Calculated properties

Al-site Pd (Pd_Al) in aluminium arsenide was studied in r2SCAN with HSE06 band edges (remark: less sure for a partly filled d or f shell; a charge may not be stable), where its (2−/1−) double acceptor level above the valence band equals 1.82 eV and its (2−/1−) double acceptor level below the conduction band equals 0.27 eV.
a bilayer van der Waals heterostructure of SnS2 on GaS in the antiparallel AbbA BaC configuration (bottom-up stacking notation, uppercase anions, strained into a commensurate 1×1 cell) was studied in r2SCAN+rVV10 (remark: not checked against measurements), where its valence band edge vs. the vacuum level above the top surface (at 0.24 of the way along Γ→K) equals -6.373 eV, its layer 1 contribution to the VBM (layers counted from the bottom) equals 93 %, its layer 2 contribution to the VBM (layers counted from the bottom) equals 7 %, its E_CBM at M w.r.t. the vacuum above the top surface equals -5.128 eV, its layer 1 character of the conduction-band minimum (bottom layer = 1) equals 2 % and its layer 2 character of the conduction-band minimum (bottom layer = 1) equals 98 %.
Within ωB97M-V//r2SCAN+rVV10, acetylacetone (enol) adsorbed on Ge(100)-(2×1), with one Cl on each dimer atom (coverage 0.78 per nm², intact) (remark: not checked against measurements) is found to have an adsorption energy, defined as E(adsorbate/surface) − E(surface) − E(free adsorbate) of -0.40 eV.
Within GGA-PBEsol, the Co atom at a Σ9 [1-10] asymmetric tilt boundary with (111)/(-1-15) boundary planes in fcc Cu (area per solute atom of 1.00 nm²) (remark: only its sign in r2SCAN was checked against measurements) is found to have a Δ(2γ_int) per solute atom in the Rice-Wang model, solute at its most stable site on either fracture surface (negative = embrittling) of -0.04 eV.
Al-site B (B_Al) in aluminium nitride (net charge 0 e) was studied in r²SCAN (remark: such values missed their lab check), where its initial-state N 1s BE shift vs. pristine bulk (one atom at 1.7 Å from the defect center, lower-valued of 2 distinct environments there) equals 0.28 eV, its initial-state N 1s core-level binding energy shift relative to the pristine crystal, averaged over 3 atoms at 1.7 Å from the defect center (higher value of 2 inequivalent site types at that distance) equals 0.37 eV and its initial-state N 1s core-level binding energy shift relative to the pristine crystal for an atom 3.1 Å from the defect center equals -0.21 eV.
A C atom (in C2H6In; bonded to 3 H and In; one of 2 alike) of reacted InMe3 (split into C2H6In (on O) and CH3 (on Si)) on surface of dried amorphous SiO2, with exposed Si atoms under strain and 1.4 free OH per square nanometre (coverage 0.69 × 10¹⁴ cm⁻²) was studied in r2SCAN ΔSCF on r2SCAN+rVV10 geometries (remark: its lab check passed, but had no case like this; one small patch, and a learned potential made the glass; the surface is metastable, as it has a lower form; other products may be lower), where its C 1s binding energy (referenced to the vacuum level of the adsorbate-free surface, calibrated to one measured line) equals 289.69 eV.
Within HSE, O-site P (P_O) in m-hafnium dioxide (oxygen site having 3 hafnium neighbours, mean distance 2.08 Å, excess of spin-up over spin-down worth 1 μB at charge +2 and 0 μB at charge +1, charge +1 relaxed to a metastable form) (remark: it has rearranged away from the named sites; one charge is never the lowest (negative U); such values missed their lab check) is found to have an emission bandwidth at 0 K for electron capture by a center of charge +2 of 0.50 eV.
A Si atom (bonded to 1 H at 1.51 Å and 3 Si at 2.33 to 2.37 Å; 1.3 Å into the Si from the interface) in a stack of Si3N4 on Si(001) was studied in HSE06 ΔSCF (remark: atoms' shifts narrowly missed their lab check; one small model of the interface; the frozen core made Si's shifts 12% too large in test molecules), where its core-level shift (CLS) of Si 2p from its mean binding energy at interior sites of the silicon layer equals 0.13 eV.
Within r²SCAN, a Ga atom (neighbours O at 1.80, 1.84, 1.84 and 1.88 Å; nearest metal Ga at 2.95 Å; 2.62 Å from the defect) at interstitial H (charge 0; as H on metal; nearest metals Ga at 2.1 Å, Ga at 2.5 Å, In at 2.5 Å, Ga at 2.6 Å and Ga at 3.1 Å) in a-InGaO (In:Ga = 1:2) (remark: a learned potential made the glass; this method's Ga and In couplings were 30 to 70% too small in two measured radicals; the isotropic part lacks core polarization; this form is never the stable one in HSE06) is found to have a Ga-69 isotropic HFCC of -21.0 MHz, a ⁶⁹Ga hyperfine tensor principal component with the smallest absolute value of -20.5 MHz, a ⁶⁹Ga hyperfine tensor eigenvalue of second-largest magnitude of -21.2 MHz and a largest-magnitude ⁶⁹Ga A-tensor principal component of -21.4 MHz.
the hafnium vacancy at the silicon-terminated (110) face of HfSi in the FeB structure (surface atoms repositioned to the most stable arrangement identified in the cell of the ideal termination) was studied in GGA-PBEsol (remark: the same calculation in r2SCAN missed its lab check on pure metals' adatoms; a lower path may exist), where its diffusion barrier Em along [001] equals 3.93 eV, its activation energy Q for [001] diffusion, formation plus migration, at exact stoichiometry and 300 °C equals 4.48 eV, its migration barrier perpendicular to [001] equals 3.98 eV and its E_f + Em, diffusion ⊥ [001], stoichiometric, 300 °C equals 4.53 eV.
the gas-phase reaction Te(NMe2)2 + H2O → Te(NMe2)(OH) + HNMe2 was studied in ωB97M(2)//PBE0-D3(BJ) (remark: not checked against measurements), where its reaction enthalpy at 298 K equals 8.4 kJ/mol.
B in place of one Ta atom 1.2 Å below the Si-terminated TaSi2(10-12) surface (B relaxes off the site) was studied in rev-vdW-DF2 (remark: metastable, as the impurity lies over 1 eV lower away from the site), where its height of B relative to the top atomic plane of the clean surface equals -1.70 Å, its displacement Δr of B from its nominal lattice site equals 1.11 Å, its nearest B–Si separation equals 2.01 Å, its nearest B–Ta separation equals 2.42 Å, its net Bader charge of B equals -0.94 e and its max. host atom displacement equals 0.64 Å.
a ferroelectric Pca2_1 Hf0.5Zr0.5O2(001) film sandwiched between Ti-terminated TiN(111) electrodes under short-circuit conditions (6 cation planes thick, ordered alloy, rock-salt TiN strained to fit the film, abrupt single-domain model, polarization counted from cubic fluorite, at the interface that the polarization points away from) was studied in r2SCAN+rVV10 (remark: not checked against measurements; the film became distorted at an interface), where its number of contacts per unit area between film O and electrode Ti atoms equals 22.7 per nm², its closest O(film)···Ti(electrode) contact equals 2.08 Å, its average O(film)–Ti(electrode) contact distance equals 2.16 Å, its number of contacts per unit area between film Zr and electrode Ti atoms equals 13.9 per nm², its closest Zr(film)···Ti(electrode) contact equals 2.88 Å and its average Zr(film)–Ti(electrode) contact distance equals 3.46 Å.
Within HSE, V_Ga–2H near the a-Al2O3/a-InGa3Zn2O8 interface (2.2 Å from interface 1 on the amorphous InGa3Zn2O8 side) (remark: one site in one model; includes a wider rearrangement of the stack; this method missed its lab check) is found to have an Et − Ev (+2/+1), a-InGa3Zn2O8 of 1.36 eV and an Et − Ev (+1/-1), a-InGa3Zn2O8 of 1.39 eV.
a free-standing β-Ga2O3 (100) slab (C2/m phase) with 6 cation layers (indexing cell 12.2 × 3.0 × 5.8 Å, surface cell 2×1, NH3 coverage per face: 2 per 35 Å²) was studied in r2SCAN+rVV10 (remark: not checked against measurements), where its average net Bader charge of surface NH3 not coordinated to any cation equals 0.00 e, its mean d(M–NH3) for surface NH3 bonded to 1 cation equals 2.11 Å, its mean Bader charge qB of surface NH3 ligands bound to 1 metal centre equals 0.11 e, its average surface M–O_3c bond length equals 1.96 Å and its Bader partial charge averaged over surface oxygen atoms bridging 3 cations equals -1.30 e.
Within LAK on r2SCAN geometries, an O atom (bonded to 2 In and 1 Zn; 3.31 Å from the defect) at an O vacancy (charge 0; the missing O was bonded to 3 In; nearest metals In at 1.8 Å, In at 2.3 Å, In at 2.3 Å, Ga at 3.6 Å and Zn at 3.6 Å) in low-density amorphous InGaZnO4 (5.53 g/cm³) (remark: such values missed their lab check; a learned potential made the glass) is found to have a ¹⁷O quadrupolar coupling constant C_Q of 5.28 MHz.